r2SCAN+rVV10 gives SrAlHfON glass (18.5 at.% Sr, 14.1 at.% Al, 11.4 at.% Hf, 43.1 at.% O and 12.9 at.% N) (remark: a learned potential made the glass) a density of 5.430 g/cm³, a Young's modulus of 92.8 GPa, a mean coordination of the cations of 5.35, a mean bond length of 2.267 Å and a formation energy of -2.89 eV/atom.
r2SCAN+D3 gives Ge–As–Te–S glass (18 at.% Ge, 41 at.% As, 5.7 at.% Te and 35.3 at.% S) (remark: a learned potential made the glass) a calculated gap without tail states of 1.59 eV.
r2SCAN with HSE06's shift predicts that Ge–As–Se glass (35 at.% Ge, 5 at.% As and 60 at.% Se) (remark: a learned potential made the glass; this method failed a lab check: Tauc gap, between like materials) has a calculated Tauc gap of 1.45 eV.
r2SCAN+rVV10 predicts that Ge–As–Te–Se glass (44 at.% Ge, 8 at.% As, 24 at.% Te and 24 at.% Se) (remark: a learned potential made the glass) has a density of 5.068 g/cm³, a Young's modulus of 29.1 GPa, a mean coordination of 2.96, a mean bond length of 2.559 Å and a formation energy of -0.0237 eV/atom.
r2SCAN+rVV10 gives amorphous Sb42Ge5Te53 (remark: a learned potential made the glass) a density of 5.821 g/cm³, a Young's modulus of 21.1 GPa, a mean coordination of 2.70, a mean bond length of 2.872 Å and a formation energy of 0.0291 eV/atom.
r2SCAN+rVV10 gives Ge–Te–Se glass (5 at.% Ge, 77 at.% Te and 18 at.% Se) (remark: a learned potential made the glass) a density of 5.489 g/cm³, a Young's modulus of 17.7 GPa, a mean coordination of 2.25, a mean bond length of 2.723 Å and a formation energy of 0.0815 eV/atom.
DFT (r2SCAN) predicts that zinc gallium aluminum oxide glass (Ga/(Zn+Ga+Al) = 0.2, Al/(Zn+Ga+Al) = 0.08) (remark: a learned potential made the glass) has a static dielectric constant of 11.8.
r2SCAN with HSE06's shift gives In–Ge–Te glass (11 at.% In, 40 at.% Ge and 49 at.% Te) (remark: a learned potential made the glass; this method failed a lab check: Tauc gap, between like materials) a calculated Tauc gap of 0.276 eV.
r2SCAN with HSE06's shift predicts that tantalum silicon oxide glass (Si/(Ta+Si) = 0.09) (remark: a learned potential made the glass) has a calculated Tauc gap of 4.75 eV and a refractive index at 633 nm of 2.053.
r2SCAN with HSE06's shift gives Hf-Si-Zr-O glass (cation ratio Hf:Si:Zr = 78:17:5) (remark: a learned potential made the glass) a calculated Tauc gap of 5.56 eV and a refractive index at 633 nm of 1.993.
r2SCAN+rVV10 gives aluminum magnesium silicon oxide glass (Mg/(Al+Mg+Si) = 0.25, Si/(Al+Mg+Si) = 0.05) (remark: a learned potential made the glass) a density of 3.026 g/cm³, a Young's modulus of 138 GPa, a mean coordination of the cations of 4.57, a mean bond length of 1.854 Å and a formation energy of -3.15 eV/atom.
r2SCAN+rVV10 gives silicon titanium lithium oxide glass (Ti/(Si+Ti+Li) = 0.24, Li/(Si+Ti+Li) = 0.15) (remark: a learned potential made the glass) a density of 2.583 g/cm³, a Young's modulus of 62.1 GPa, a mean coordination of the cations of 4.13, a mean bond length of 1.740 Å and a formation energy of -2.99 eV/atom.